## AlB2-type ZrB$_2$, uniaxial strain ε = -3% along [1$\bar{1}$00]
WC results
computed band gap E$_g$: 0.00 eV